initially bare anatase TiO2(001), after adsorbing 3.1 HF per nm² (1.28 nm² cell) was studied in r²SCAN+rVV10 (remark: a rebuilt layer, which a real surface needn't reach; from a provisional projection; the starting surface has a lower form), where its average ICOHP of the H-O bonds for added H coordinated to 1 O equals -9.33 eV and its ICOBI-derived mean bond order of H–O bonds formed by added H having 1 O in the first coordination shell equals 0.74.